DFT results

Compound, System, Method, Remark, Band velocity at EF normalised to the undoped value after correction for band folding by the dopant array, Spectral weight retained by the unfolded band at EF [%], Relative Cl weight in the band's Fermi-surface states [%], Host band weight on the substitution site before doping (at the Fermi surface) [%]
"CdSe:Cl (wurtzite, P6₃mc) with Cl replacing 2.78% of the Se atoms (4.9×10²⁰ cm⁻³)", "neutral dopant repeated periodically, cell clamped at the dopant-free r2SCAN+rVV10 lattice, SO coupling ignored", LAK on r2SCAN geometries, not checked against measurements, 0.98, 95, 1.8, 1.5